transition-state theory on HSE06-D3(BJ)//r2SCAN+rVV10 predicts that Mo(CO)6 adsorbed on a full inhibitor layer of (dimethylamino)trimethylsilane (bound by SiMe3(NMe2) + H* → SiC3H9* + C2H7N; 2.8 per nm²), less one molecule per cell, on amorphous SiO₂ with 4.1 OH/nm² (surface cell area 1.45 nm²) (remark: not checked against measurements; one patch of a glass that a learned potential made; the slab has a lower form; with estimated vibrations) has a Arrhenius activation energy of molecular desorption (250 °C) of 0.58 eV, a log10 of the rate constant of molecular desorption in s⁻¹ (150 °C) of 9.5, a log10 of the rate constant of molecular desorption in s⁻¹ (250 °C) of 10.9 and a log10 of the rate constant of molecular desorption in s⁻¹ (350 °C) of 11.8.